{"formula": "Zr4InO2S", "sg": "P-6m2", "xc": "SevenNet-0 (machine-learned potential)", "elastic constant C44 [GPa]": 42.38, "Poisson's ratio (Hill average)": 0.350, "longitudinal speed of sound in a polycrystal [km/s]": 5.313, "transverse speed of sound in a polycrystal [km/s]": 2.553, "elastic Debye temperature [K]": 336.7}
{"formula": "kesterite copper cadmium germanium sulfide", "sg": "I-4, #82", "xc": "PET-OMat-S (machine-learned potential)", "elastic constant C44 [GPa]": 37.80, "Poisson's ratio (Hill average)": 0.321, "longitudinal speed of sound in a polycrystal [km/s]": 4.814, "transverse speed of sound in a polycrystal [km/s]": 2.472, "elastic Debye temperature [K]": 301.9}
{"formula": "Mg2CoAl3", "sg": "P63/mmc, #194", "xc": "EAM (force field)", "elastic constant C44 [GPa]": 30.58, "Poisson's ratio (Hill average)": 0.351, "longitudinal speed of sound in a polycrystal [km/s]": 6.453, "transverse speed of sound in a polycrystal [km/s]": 3.090, "elastic Debye temperature [K]": 399.3}
{"formula": "Mn2RhIn", "sg": "F-43m, #216", "xc": "HSE06", "remark": "not the ground state", "elastic constant C44 [GPa]": 90.21, "largest spin moment on one atom [μB]": 4.307, "Poisson's ratio (Hill average)": 0.357}
{"formula": "BaIrGeO6", "sg": "P312, #149", "xc": "MACE-MPA-0 (machine-learned potential)", "remark": "not the ground state", "elastic constant C44 [GPa]": 30.62, "Poisson's ratio (Hill average)": 0.341, "longitudinal speed of sound in a polycrystal [km/s]": 4.600, "transverse speed of sound in a polycrystal [km/s]": 2.261, "elastic Debye temperature [K]": 304.8}
{"formula": "InB3Sb2As2", "sg": "R3m", "xc": "PET-OMAD-S (machine-learned potential)", "elastic constant C44 [GPa]": 43.13, "Poisson's ratio (Hill average)": 0.273, "Vickers hardness (empirical estimate) [GPa]": 7.043, "longitudinal speed of sound in a polycrystal [km/s]": 5.020, "transverse speed of sound in a polycrystal [km/s]": 2.804, "elastic Debye temperature [K]": 348.8}
{"formula": "Ti6AgGe", "sg": "P-6m2, #187", "xc": "PBEsol", "elastic constant C44 [GPa]": 47.54, "Poisson's ratio (Hill average)": 0.338, "longitudinal speed of sound in a polycrystal [km/s]": 5.691, "transverse speed of sound in a polycrystal [km/s]": 2.818, "elastic Debye temperature [K]": 373.9}
{"formula": "HfPtAu2", "sg": "P4/mmm, #123", "xc": "SevenNet-0 (machine-learned potential)", "elastic constant C44 [GPa]": 19.09, "Poisson's ratio (Hill average)": 0.424, "longitudinal speed of sound in a polycrystal [km/s]": 3.557, "transverse speed of sound in a polycrystal [km/s]": 1.293, "elastic Debye temperature [K]": 168.2}
{"formula": "La2H2ClI3", "sg": "P3m1", "xc": "PET-OMat-S+D3(BJ) (machine-learned potential)", "elastic constant C44 [GPa]": 9.05, "Poisson's ratio (Hill average)": 0.235}
{"formula": "AuSnAs", "sg": "R3m", "xc": "PET-MAD-S 1.6+D3(BJ) (machine-learned potential)", "elastic constant C44 [GPa]": 5.30, "Poisson's ratio (Hill average)": 0.353}
{"formula": "TiAuAl", "sg": "P-62m, #189", "xc": "MACE-MPA-0 (machine-learned potential)", "elastic constant C44 [GPa]": 67.27, "Poisson's ratio (Hill average)": 0.337, "longitudinal speed of sound in a polycrystal [km/s]": 4.771, "transverse speed of sound in a polycrystal [km/s]": 2.365, "elastic Debye temperature [K]": 308.9}
{"formula": "ZrTaMo2", "sg": "Fm-3m", "xc": "PBEsol", "elastic constant C44 [GPa]": 34.93, "Poisson's ratio (Hill average)": 0.390, "longitudinal speed of sound in a polycrystal [km/s]": 4.865, "transverse speed of sound in a polycrystal [km/s]": 2.069, "elastic Debye temperature [K]": 270.5}
{"formula": "BaIrTe", "sg": "P-6m2, #187", "xc": "PET-OMat-S (machine-learned potential)", "elastic constant C44 [GPa]": 20.50, "Poisson's ratio (Hill average)": 0.406}
{"formula": "ordered NaIn0.5Ga0.5S2", "sg": "I-4, #82", "xc": "PET-OMAD-S (machine-learned potential)", "elastic constant C44 [GPa]": 16.94, "Poisson's ratio (Hill average)": 0.371, "longitudinal speed of sound in a polycrystal [km/s]": 3.754, "transverse speed of sound in a polycrystal [km/s]": 1.698, "elastic Debye temperature [K]": 196.4}
{"formula": "CsNaS", "sg": "P42/mmc", "xc": "GAM", "elastic constant C44 [GPa]": -28.86}
{"formula": "Na2CuAsS4", "sg": "I-42m, #121", "xc": "MACE-MPA-0 (machine-learned potential)", "remark": "doubtful: the cell is unstable against strain in DFT", "elastic constant C44 [GPa]": 2.58, "Poisson's ratio (Hill average)": 0.405, "longitudinal speed of sound in a polycrystal [km/s]": 4.018, "transverse speed of sound in a polycrystal [km/s]": 1.604, "elastic Debye temperature [K]": 188.1}
{"formula": "Ru2IrSi3", "sg": "P4/mmm, #123", "xc": "MACE-MPA-0 (machine-learned potential)", "elastic constant C44 [GPa]": 62.56, "Poisson's ratio (Hill average)": 0.374}
{"formula": "BeHg4S3Te2", "sg": "R3m, #160", "xc": "PET-MAD-S 1.6 (machine-learned potential)", "elastic constant C44 [GPa]": 13.63, "Poisson's ratio (Hill average)": 0.356, "longitudinal speed of sound in a polycrystal [km/s]": 3.162, "transverse speed of sound in a polycrystal [km/s]": 1.494, "elastic Debye temperature [K]": 166.5}
{"formula": "RbYSeTe", "sg": "R3m, #160", "xc": "SevenNet-0 (machine-learned potential)", "elastic constant C44 [GPa]": 14.48, "Poisson's ratio (Hill average)": 0.296, "longitudinal speed of sound in a polycrystal [km/s]": 3.242, "transverse speed of sound in a polycrystal [km/s]": 1.744, "elastic Debye temperature [K]": 178.0}
{"formula": "In5NP4", "sg": "R3m, #160", "xc": "SevenNet-0 (machine-learned potential)", "elastic constant C44 [GPa]": 21.23, "Poisson's ratio (Hill average)": 0.323, "Vickers hardness (empirical estimate) [GPa]": 3.767, "longitudinal speed of sound in a polycrystal [km/s]": 4.403, "transverse speed of sound in a polycrystal [km/s]": 2.253, "elastic Debye temperature [K]": 260.3}
{"formula": "ordered Cs0.5Rb0.5CaSb", "sg": "P4mm, #99", "xc": "MACE-MPA-0 (machine-learned potential)", "elastic constant C44 [GPa]": 7.94, "Poisson's ratio (Hill average)": 0.268, "longitudinal speed of sound in a polycrystal [km/s]": 3.027, "transverse speed of sound in a polycrystal [km/s]": 1.705, "elastic Debye temperature [K]": 162.9}
{"formula": "LaTeCl", "sg": "P63mc, #186", "xc": "PET-OMAD-S+D3(BJ) (machine-learned potential)", "elastic constant C44 [GPa]": 35.77, "Poisson's ratio (Hill average)": 0.263}
{"formula": "Ge2MgS2Te", "sg": "P3m1", "xc": "PET-OMAD-S (machine-learned potential)", "elastic constant C44 [GPa]": 17.10, "Poisson's ratio (Hill average)": 0.296, "longitudinal speed of sound in a polycrystal [km/s]": 4.089, "transverse speed of sound in a polycrystal [km/s]": 2.200, "elastic Debye temperature [K]": 263.5}
{"formula": "ZnHg3S4", "sg": "R3m", "xc": "BEEF-vdW", "elastic constant C44 [GPa]": 13.66, "Poisson's ratio (Hill average)": 0.357, "longitudinal speed of sound in a polycrystal [km/s]": 3.288, "transverse speed of sound in a polycrystal [km/s]": 1.550, "elastic Debye temperature [K]": 175.5}